Simulation summary

Y-Ni-Zn-Al compound Y3NiZn2Al3 in P-62m, hexagonal, (10-10) surface plane, 6.0 Å thick
functional: BLYP
remark: doubtful: it includes the strain energy of another functional's geometry
surface energy: 1.15 J/m2

Pt8Ge in I4/mmm, (100) surface, 4.1 Å film
functional: r²SCAN+SOC
remark: doubtful: it includes the strain energy of another functional's geometry
surface energy: 2.11 J/m2

HNiOCl in P63mc, hexagonal, (11-20) surface plane, 5.0 Å thick
functional: SevenNet-0 (machine-learned potential)
surface energy: 0.46 J/m2

YScGe2 in Pmc21, (110) surface, 9.4 Å film
functional: r²SCAN+SOC
remark: doubtful: it includes the strain energy of another functional's geometry
surface energy: 1.31 J/m2

In4CdSb4S in R3m, rhombohedral, (11-20) surface plane, 9.1 Å thick
functional: LDA
remark: doubtful: it includes the strain energy of another functional's geometry
surface energy: 0.45 J/m2

La-Rh-Ag-In compound La3Rh2AgIn3 in P-62m, hexagonal, (10-10) surface plane, 19.6 Å thick
functional: r2SCAN
surface energy: 1.01 J/m2

CaZnPH in R-3m, (11-20) surface, 6.0 Å film
functional: PET-OMAD-S (machine-learned potential)
surface energy: 0.84 J/m2

MgHgS2 in Pna21, (010) surface, 12.2 Å film
functional: PBEsol
surface energy: 0.38 J/m2

sodium scandium bromide Na3ScBr6 in P-31c, trigonal, (0001) surface plane, 12.9 Å thick
functional: OFR2
remark: doubtful: it includes the strain energy of another functional's geometry
surface energy: 0.09 J/m2

scandium zirconium sulfide ScZrS in P4/nmm, tetragonal, (100) surface plane, 5.4 Å thick
functional: MACE-MPA-0 (machine-learned potential)
surface energy: 1.18 J/m2

Mg-Au-Al compound Mg8AuAl2 in Immm, orthorhombic, (001) surface plane, 14.3 Å thick
functional: PBEsol
surface energy: 0.76 J/m2

Au-Cu compound Au3Cu in P63/mmc, hexagonal, (10-10) surface plane, 9.7 Å thick
functional: r²SCAN+SOC
remark: doubtful: it includes the strain energy of another functional's geometry
surface energy: 1.03 J/m2

La-Pd-Sn compound LaPd4Sn2 in P42/mnm, tetragonal, (001) surface plane, 6.3 Å thick
functional: HSE06
remark: doubtful: it includes the strain energy of another functional's geometry
surface energy: 1.24 J/m2

iridium bismuth oxide IrBiO4 in P21/c, monoclinic, (001) surface plane, 3.7 Å thick
functional: r²SCAN+D3(BJ)
surface energy: 0.85 J/m2

chromium diarsenide in C2/m, monoclinic, (100) surface plane, 11.5 Å thick
functional: PBEsol
remark: doubtful
surface energy: 1.13 J/m2

Ta6Nb5 in C2/m, (100) surface, 11.7 Å film
functional: HSE06
remark: doubtful: it includes the strain energy of another functional's geometry
surface energy: 2.68 J/m2

Zn-Ga-Al compound ZnGa4Al5 in P2/m, monoclinic, (110) surface plane, 8.1 Å thick
functional: HSE06
remark: doubtful: it includes the strain energy of another functional's geometry
surface energy: 0.72 J/m2

La2Ni2Zn in Immm, (100) surface, 8.6 Å film
functional: HSE12s+SOC
remark: doubtful: it includes the strain energy of another functional's geometry
surface energy: 1.02 J/m2

calcium hafnium zirconium nitride Ca3HfZr2N6 in C2/m, monoclinic, (100) surface plane, 21.1 Å thick
functional: PET-OMat-S (machine-learned potential)
surface energy: 0.92 J/m2

zirconium tetrafluoride in P21/c, monoclinic, (001) surface plane, 11.5 Å thick
functional: r2SCAN
surface energy: 0.71 J/m2

zinc germanium nitride in R3m, rhombohedral, (11-20) surface plane, 4.8 Å thick
functional: LDA
remark: doubtful: it includes the strain energy of another functional's geometry
surface energy: 1.63 J/m2

Sc-Rh-Cu compound Sc3Rh4Cu in R-3m, rhombohedral, (10-10) surface plane, 6.4 Å thick
functional: HSE12
remark: doubtful: it includes the strain energy of another functional's geometry
surface energy: 2.03 J/m2

Ta-Mo compound Ta5Mo4 in I4/mmm, tetragonal, (110) surface plane, 6.8 Å thick
functional: MACE-MPA-0 (machine-learned potential)
surface energy: 2.68 J/m2

AuCu3-type YTl3 in Pm-3m, (111) surface, 8.1 Å film
functional: sX-LDA
remark: doubtful: it includes the strain energy of another functional's geometry
surface energy: 0.73 J/m2

Ti-In-Ga compound Ti5In4Ga in P4/mmm, tetragonal, (110) surface plane, 8.3 Å thick
functional: PET-OMat-S (machine-learned potential)
surface energy: 1.16 J/m2

neptunium tetrachloride in I41/amd, tetragonal, (110) surface plane, 14.5 Å thick
functional: PBEsol
surface energy: 0.14 J/m2

yttrium sulfide Y5S6 in C2/m, monoclinic, (010) surface plane, 17.3 Å thick
functional: MS1
remark: doubtful: it includes the strain energy of another functional's geometry
surface energy: 1.38 J/m2

Ag-Cu-Al compound AgCuAl3 in I4mm, tetragonal, (110) surface plane, 4.0 Å thick
functional: mBEEF
remark: doubtful: it includes the strain energy of another functional's geometry
surface energy: 1.18 J/m2

Ti3W2Zn in P4/mmm, (110) surface, 6.7 Å film
functional: HSEsol
remark: doubtful: it includes the strain energy of another functional's geometry
surface energy: 2.63 J/m2

InAlPSb in Cc, (010) surface, 17.0 Å film
functional: PBEsol
surface energy: 0.64 J/m2

magnesium zinc silicide Mg2ZnSi in Amm2, orthorhombic, (010) surface plane, 9.7 Å thick
functional: BLYP
remark: doubtful: it includes the strain energy of another functional's geometry
surface energy: 0.58 J/m2

Zr-Pt-Pd-Al compound Zr3PtPd2Al3 in P-62m, hexagonal, (10-10) surface plane, 17.9 Å thick
functional: r2SCAN
surface energy: 1.99 J/m2